Simulation summary

G0W0 from HSE06 run on Mg4VO5 (R-3m, no. 166), start: HSE06 finished: bandgap from single-shot GW on top of HSE06 = 4.03 eV, smallest same-spin direct gap from G0W0 on top of HSE06 = 4.30 eV, energy separation between spin-up and spin-down conduction band minima from one-shot GW on HSE06 = 0.00 eV, energy separation between spin-up and spin-down valence band maxima from one-shot GW on HSE06 = 0.00 eV